Calculations on L10 NiPd [P4/mmm] with r²SCAN yield a net moment of 0.60 μB per atom.